Computed values

We ran MACE-MPA-0 (machine-learned potential) on Ti4RuZn [P4/mmm] (remark: without LO-TO splitting) and found that its highest-frequency Γ mode without LO–TO splitting is 285 cm⁻¹.
We ran LDA on Ti5Ni3 [P4/mmm] (+2.4% biaxial strain in the (001) plane) and found that its DOS near EF (about ±0.2 eV) is 1.129 states/eV per atom.
When TiP (titanium(III) phosphide) [Fm-3m, #225] is calculated with r2SCAN, the bulk elastic modulus is 143 GPa.
When CrPd2Ag [P4/mmm] is calculated with PET-OMat-S (machine-learned potential), the wavenumber of the lowest-lying optical phonon at the Brillouin zone centre (negative if imaginary) is 117.4 cm⁻¹.